Computed values

## interstitial hydrogen near the interface of an Al2O3 layer on As-terminated GaAs(001), d = 1.0 Å into GaAs from interface #2, lower As-term. GaAs(001) face/Al2O3, CN = 1 (As) for q = +1, CN = 1 (As) for q = -1
HSE06 results
remark: one site in one model; a metastable level; this method missed its lab check; includes rebonding
vertical level above valence band of GaAs (charge 0 to +1): 0.22 eV
relaxation energy after the vertical transition (charge 0 to +1): 0.87 eV
mass-weighted displacement ΔQ between the charge states (+1/0): 15.9 amu^½ Å